Compound; System; Theory; Remark; Mean phonon-defect scattering rate from the force-constant change alone (1.5 THz) [ns⁻¹]; Mean phonon-defect scattering rate from the force-constant change alone (2 THz) [ns⁻¹]; Mean phonon-defect scattering rate from the force-constant change alone (3 THz) [ns⁻¹]; Mean phonon-defect scattering rate from the force-constant change alone (4 THz) [ns⁻¹]; Mean phonon-defect scattering rate from the force-constant change alone (6 THz) [ns⁻¹]; Mean phonon-defect scattering rate from the force-constant change alone (8 THz) [ns⁻¹]
c-boron phosphide; As interstitial (As_i), 1×10²⁰ cm⁻³ of defects in the +1 charge state, neglecting phonon-carrier scattering; r2SCAN + T-matrix and Boltzmann transport; this method missed its lab check on dopants that give free carriers; 0.42; 1.6; 19; 260; 160; 130